DFT (PBE) predicts that orthorhombic NiPtSi2 (No. 31) has a longest Ni–X distance (X = first-shell neighbor) of 2.834 Å.
DFT (PBEsol) gives CoPdNi2 (Pmm2) (+2.4% biaxial strain in the (010) plane) a longest Ni–X distance (X = first-shell neighbor) of 2.752 Å and a strain component in the direction normal to (010) of -1.937 %.
DFT (PBE) predicts that orthorhombic Ni3PtSi4 (No. 26) (+2% uniaxial strain along [100]) has a longest Ni–X distance (X = first-shell neighbor) of 2.824 Å and a mean ε_trans of -0.789 %.
DFT (PBE) predicts that monoclinic FeNi (No. 12) (+0.8% uniaxial strain along [001]) has a longest Ni–X distance (X = first-shell neighbor) of 2.586 Å and a mean ε_trans of -0.224 %.
DFT (PBEsol) predicts that NiVAs2 (Pmn21) (+0.8% uniaxial strain along [100]) has a longest Ni–X distance (X = first-shell neighbor) of 2.932 Å and a mean ε_trans of -0.244 %.
DFT (PBEsol) predicts that orthorhombic NiPtSi2Ti2 (No. 31) (+0.75% biaxial strain in the (010) plane) has a longest Ni–X distance (X = first-shell neighbor) of 2.887 Å and a strain component in the direction normal to (010) of -0.633 %.
DFT (PBEsol) gives orthorhombic Fe3Ni5Pt4 (No. 38) (+3% biaxial strain in the (010) plane) a longest Ni–X distance (X = first-shell neighbor) of 2.851 Å and a strain component in the direction normal to (010) of -2.213 %.
DFT (PBEsol) gives monoclinic Ge4Ni2PdPt (No. 6) (+1% biaxial strain in the (001) plane) a longest Ni–X distance (X = first-shell neighbor) of 2.520 Å and a strain component in the direction normal to (001) of -1.089 %.
DFT (PBEsol) predicts that Ni3Al4 (C2/m) (-2.4% uniaxial strain along [100]) has a longest Ni–X distance (X = first-shell neighbor) of 2.493 Å and a mean ε_trans of 0.879 %.
DFT (PBEsol) gives monoclinic Ni4P4SrZr (No. 12) (at 6 GPa) a longest Ni–X distance (X = first-shell neighbor) of 2.314 Å and a volumetric change of -3.460 %.
DFT (PBEsol) predicts that NiSi (Pmmn) (-2.4% uniaxial strain along [010]) has a longest Ni–X distance (X = first-shell neighbor) of 2.643 Å and a mean ε_trans of 1.244 %.
DFT (PBEsol) predicts that NiCu (Pmmn) (-0.75% biaxial strain in the (001) plane) has a longest Ni–X distance (X = first-shell neighbor) of 2.520 Å and a strain component in the direction normal to (001) of 0.738 %.